chalcopyrite-type CuPN2 (-1.2% axial strain in the [001] direction) was studied in DFT-PBEsol, where its total (electronic + ionic) dielectric constant equals 11.0.
Within DFT-r2SCAN, monoclinic Lu2BiPO8 (C2) is found to have a total (electronic + ionic) dielectric constant of 15.8.
monoclinic MgV2S6 (C2/m) (biaxially strained by +3% in the (001) plane) was studied in DFT-r2SCAN (remark: doubtful), where its total (electronic + ionic) dielectric constant equals 20.6.
Within r2SCAN+D3(BJ)-ATM, orthorhombic CaMg2CdO4 (Cmmm) is found to have a total (electronic + ionic) dielectric constant of 32.1.